Computed values

CaSiO₃ [Imma, #74]
functional: r2SCAN
E_f: -3.08 eV atom⁻¹
experiment: CaSiO3 (phase not stated): formation enthalpy = -378.6 kcal/mol, or -3.284 eV/atom (298 K)

Y₃Si₂O₆Cl₅ [C2/m, #12]
functional: r2SCAN
E_f: -3.08 eV atom⁻¹